First-principles data

According to DFT-PBEsol, LuScSi2O7 (space group C2) has a v_t (polycrystal) of 3.723 km/s and a θ_D from elastic constants of 542.6 K.
At the PET-OMat-S (machine-learned potential) level, YLu3Zr2P6 (space group Amm2) shows a v_t (polycrystal) of 3.160 km/s and a θ_D from elastic constants of 381.6 K.
At the DFT-PBEsol level, Ga5PAs2Sb2 (space group Imm2) shows a v_t (polycrystal) of 2.715 km/s and a θ_D from elastic constants of 309.7 K.
At the DFT (r2SCAN) level, GaB4P4Sb (space group I-4) shows a v_t (polycrystal) of 5.356 km/s and a θ_D from elastic constants of 722.8 K.
At the DFT-PBEsol level, Cd3HgZn2TeSe5 (space group Cm) shows a v_t (polycrystal) of 1.731 km/s and a θ_D from elastic constants of 192.7 K.
According to DFT (r2SCAN), MgCd2STe2 (space group C2) (remark: doubtful) has a v_t (polycrystal) of 1.816 km/s and a θ_D from elastic constants of 200.4 K.
At the Stillinger-Weber (force field) level, CdZn3SeTeS2 (space group Amm2) shows a v_t (polycrystal) of 2.636 km/s and a θ_D from elastic constants of 303.9 K.
According to SevenNet-l3i5 (machine-learned potential), NiPtAs4 (space group P21/c) has a v_t (polycrystal) of 2.225 km/s and a θ_D from elastic constants of 287.1 K.
According to hybrid DFT (HSE06), MnPtCu2 (space group I4/mmm) has a v_t (polycrystal) of 2.223 km/s and a θ_D from elastic constants of 309.6 K.
According to DFT-PBEsol, Mg2Ge2P3N (space group C2) has a v_t (polycrystal) of 3.236 km/s and a θ_D from elastic constants of 405.8 K.
According to rev-vdW-DF2, Rb2TlKH4 (space group Cmmm) has a v_t (polycrystal) of 1.602 km/s and a θ_D from elastic constants of 187.0 K.
According to DFT-PBEsol, Al4N3P (space group Cm) has a v_t (polycrystal) of 5.091 km/s and a θ_D from elastic constants of 725.8 K.
According to DFT-PBEsol, CaAl2Te2Se2 (space group Pnc2) has a v_t (polycrystal) of 2.005 km/s and a θ_D from elastic constants of 220.5 K.
At the DFT-PBEsol level, FrPtClF5 (space group Cm) shows a v_t (polycrystal) of 0.758 km/s and a θ_D from elastic constants of 91.84 K.
According to PET-OMat-S (machine-learned potential), KTlPbI4 (space group Cm) has a v_t (polycrystal) of 1.064 km/s and a θ_D from elastic constants of 98.32 K.
At the DFT-PBEsol level, LuAlTa2O8 (space group P2/m) shows a v_t (polycrystal) of 3.470 km/s and a θ_D from elastic constants of 511.5 K.